First-principles data

[r2SCAN] SrAg2O2 (I41/amd), (100) surface: ionization potential = 4.2 eV